Simulation summary

crystal  case  theory  remark  result
boron-assisted abstraction MoF6* + B* → MoF5* + BF* on Mo(321) precovered with 16.2 B per nm²  A = 1.11 nm²  harmonic transition-state theory on rev-vdW-DF2  this method missed its lab check on clean surfaces' barriers; the search may have missed a lower arrangement of the layer; may be too fast, as any rise to the separated fragments isn't counted  common logarithm of the rate constant of the forward reaction in s⁻¹ per site, at 200 °C and unit coverages 1.1; common logarithm of the rate constant of the forward reaction in s⁻¹ per site, at 300 °C and unit coverages 3.3; common logarithm of the rate constant of the forward reaction in s⁻¹ per site, at 400 °C and unit coverages 4.8
reaction Ru(CH2CHCHCH2)(PhEt)* → Ru(CH2CHCHCH)(PhEt)* + H* on Ru(0001) precovered with 5.0 O per nm²  1.59 nm² cell, PhEt: ethylbenzene  harmonic transition-state theory on rev-vdW-DF2  this method missed its lab check on clean surfaces' barriers; a pose with a barely broken bond is lower; an adsorbed state may be short-lived; may be too fast, as any rise to the separated fragments isn't counted  log10 of the forward rate constant in s⁻¹ at 200 °C 7.7; log10 of the forward rate constant in s⁻¹ at 300 °C 8.7; log10 of the forward rate constant in s⁻¹ at 400 °C 9.4